DFT results

Mo3 S6 Te2 W1 (Pm) / rVV10 / computed widest DOS gap near the Fermi level EF 0.727 eV / computed energy separation between the highest filled and lowest empty states 0.727 eV
Al4 Ca2 Ge1 Pd3 (P-4m2), Y_Ca center, 1 of 8 replaced / PBEsol / N(E) within ~0.4 eV of EF 0.450 states/eV per atom
wurtsalt ZnZrN2 (P3m1), P substituting for N (6-fold site), 1 in 18 / MS-B86bl (remark: doubtful: it includes the strain energy of another functional's geometry) / substitutional energy 0.88 eV
Ir1 Mn1 Ti1 Zn1(110) slab (F-43m), 4.2 Å thick layer / PBEsol+SOC (remark: doubtful: it includes the strain energy of another functional's geometry) / surface energy σ 1.96 J/m^2
Sb2 Sn2 Te5 (Cm), neutral Vac_Sb center (site 1 of 2), 36-atom supercell, referenced to the pure elements / PET-OMat-S (machine-learned potential) / E_f 0.83 eV
Sr4Au2N (I4/mmm) / SevenNet-0 (machine-learned potential) / shear modulus (VRH average) 14.01 GPa / E_Hill 36.65 GPa / stiffness matrix element C11 52.26 GPa / stiffness matrix element C12 14.74 GPa / stiffness matrix element C13 24.55 GPa / stiffness matrix element C33 55.55 GPa
C4 Nb2 Ti1 W1 (R3m) / r2SCAN / unit-cell edge length a 3.118 Å / c-axis length 30.60 Å
AlBAs2 (P1), neutral Al-on-B antisite (site 1 of 3), 24-atom cell, from the pure elements / r2SCAN+D4 / E_f -0.71 eV
Nb2 Ru7 Ta2 Ti3 (Pm), neutral Vac_Ti center (site 3 of 3), simulation box of 28 atoms / r2SCAN / mean radial shift ⟨Δr⟩ of the defect's first neighbours (negative if inward) 0.027 Å / maximum host-atom displacement 0.197 Å
Cr1 N2 Ti1 (P-3m1), In_Cr center (site 2 of 2), 1 of 12 replaced / PBEsol (remark: not the ground state) / substitutional energy 2.43 eV
Y6IrO12 (R-3), Lu substituting for Y, 1 in 12 / vdW-DF2 / computed widest DOS gap near the Fermi level EF 2.717 eV / computed energy separation between the highest filled and lowest empty states 0.483 eV
Au2 Mg1 Sc2 (P4/mbm) / r2SCAN / V/N 20.4 A^3/atom
orthorhombic TlO4Cl(001) slab (Pnma), 7.5 Å thick layer / HSE06 / valence band maximum below the vacuum level 8.45 eV
Cs3AuGe4 (Pmmn), (100) surface, 14.2 Å film / HSE06 / ⟨dNN⟩ 2.919 Å / slab thickness d between the centres of the outermost atoms 13.22 Å / minimum nearest-neighbour distance 2.535 Å
Ni1 O6 Ta2 (P42/mnm), Ge_Ni center, 1 of 4 replaced / HSE06 / computed energy separation between the highest filled and lowest empty states 1.728 eV / total spin moment per cell 6 μ_B / largest on-site spin moment 1.760 μ_B
Al1 Ba1 Ga1 (P-6m2) / SCAN+rVV10 / N(E) within ~0.2 eV of EF 0.594 states/eV per atom / ⟨vF⟩ 3.286 10⁵ m/s
inverse Heusler Mn2CoGa(110) slab (F-43m), 6.0 Å thick layer / HSE06 / net magnetization 2.17 μB per atom
Nb1 Si1 Ti1 (Ima2) / PET-OMat-S (machine-learned potential) / bulk modulus B 160 GPa
stannite Cu2HgGeS4, Ag_Ge center, 1 of 5 replaced / HSE06 / computed widest DOS gap near the Fermi level EF 0.920 eV / computed energy separation between the highest filled and lowest empty states 0.000 eV [experimental value: undoped Cu2HgGeS4 (high-temperature orthorhombic, Pmn21): band gap = 1.6 eV]
Cu2HgSiSeTe3 (Cm), Zn substituting for Hg, 1 in 4 / r2SCAN+D4 / substitutional energy -0.65 eV
Ca1 Si2 Sr1 Zn2(11-20) slab (P-3m1), 4.2 Å thick layer / r2SCAN / valence band maximum below the vacuum level 2.91 eV
Al1 K1 O6 Ti2(010) slab (C2/c), 11.4 Å thick layer / PBEsol / computed lowest direct bandgap 2.709 eV
Li1 Mn1 O2 (Fddd), neutral Li_Mn center, 32-atom supercell, referenced to the pure elements / SOGGA (remark: doubtful: it includes the strain energy of another functional's geometry) / E_f -0.81 eV
B1 In2 Sb3(100) slab (I-4m2), 6.4 Å thick layer / HSE06 / N(E) within ~0.2 eV of EF 0.149 states/eV per atom
In1 O3 Y1 (P63cm), Ta_Y center (site 2 of 2), 1 of 6 replaced / PBEsol / substitutional energy 3.35 eV
hexagonal Ga2S3 (P61), Te substituting for Ga (site 1 of 2), 1 in 12 / r2SCAN / substitutional energy 3.37 eV
Al1 Si1 Y1 (I41md), neutral Vac_Y center, simulation box of 30 atoms / HSE06 / N(E) within ~0.4 eV of EF 0.239 states/eV per atom
Au1 Na2 Sn3 (P63/mmc), W_Na center (6-fold site), 1 of 8 replaced / r2SCAN+rVV10 (remark: doubtful: the moment doesn't fit the electron count, so bands are partly filled on this k-mesh) / computed energy separation between the highest filled and lowest empty states 0.000 eV
Cl1 O2 Sb1 Sr1(010) slab (P21/m), 12.5 Å thick layer / HSE06 / surface energy σ 0.39 J/m^2
Co1 Ni3 Pt3 (Imm2) / r2SCAN+rVV10 / net magnetization 0.80 μB per atom
As2 La1 Zn1, (100)-oriented slab, film thickness ~8 Å, plane indexed on the ordered lattice / mBEEF / work function φ 3.95 eV
HfTiCu (P4/nmm), (110) surface, 10.8 Å film / r2SCAN+rVV10 / work function φ 4.07 eV